At the DFT (r2SCAN) level, CaCu6Au6 (Immm) shows an imaginary part of the interband dielectric function at 0.5 eV of 121, an imaginary part of the interband dielectric function at 0.75 eV of 66, an imaginary part of the interband dielectric function at 1 eV of 36, an imaginary part of the interband dielectric function at 1.25 eV of 19, an imaginary part of the interband dielectric function at 1.5 eV of 12 and an imaginary part of the interband dielectric function at 2 eV of 9.7. According to DFT (r2SCAN), MgAlF5 (Immm) has a n(Al 3p) per atom summed over filled states of 0.5, a VBM-referenced center of mass of the occupied Al 3p partial DOS of -3.54 eV, a n(F 2p) per atom summed over filled states of 5.7 and a VBM-referenced center of mass of the occupied F 2p partial DOS of -2.01 eV. At the HSE06 with spin–orbit coupling level, zinc-blende mercury(II) sulfide shows an electron effective mass m* of 0.05 m_e. Measurements on it find an electron mass of 0.028 m_e (β). At the DFT (r2SCAN) level, YS2 (C2/m) shows a m_e* (DOS) of 0.59 m_e, a N_C (300 K) of 1.1e+19 cm^-3, an energy separation to the next conduction band of 1.07 eV, an effective mass (holes) of 1.3 m_e, a density of states effective mass of holes of 3.1 m_e and an effective density of states at the valence band edge at 300 K of 1.4e+20 cm^-3. At the r2SCAN+rVV10 shifted to the HSE06 gap level, Ga(NH3)F3 (Aem2) shows a zero-frequency electronic refractive index of 1.49, a high-frequency dielectric constant of 2.22, a refractive index at 589 nm of 1.50, a zero-frequency electronic birefringence Δn(0) of 0.004, an optical anisotropy Δn (589 nm) of 0.005 and a ν_d of 92. According to r2SCAN+rVV10, the 155Gd nuclear gamma resonance (NGR) spectrum of Gd2Ti2O5Te2 (I4/mmm) has a Gd isomer shift relative to the SmPd3 source of 0.56 mm/s, a quadrupolar coupling constant at the Gd nucleus of 3.61 mm/s, an EFG V_zz (Gd) of 8.21 ×10²¹ V/m² and a η_Q(Gd) of 0.00. According to r2SCAN+U+rVV10, TlBaMnBr5 (C2/c) has a cell volume per atom of 38 Å³ per atom. According to r2SCAN+rVV10, MnTa2Se5 (Cmcm) has a manganese site moment of 3.61 μ_B and a tantalum site moment of -0.28 μ_B.